DFT results

Task: estimate the GFN1-xTB (tight binding) result for SnGe3Si8 (space group P3m1, No. 156) (+2% uniaxial strain along [0001], other dimensions held).
Answer: energy relative to the unstrained cell 4.028 meV/atom and uniaxial stress, positive in tension 2.714 GPa

Task: estimate the GGA-PBE result for CoNi2Al (space group R3m, No. 160).
Answer: density 7.247 g/cm³, mean distance to the nearest neighbour 2.467 Å, lattice constant a 2.602 Å, lattice constant c 23.83 Å and mean distance from the Ni site to its 12 nearest neighbours 2.548 Å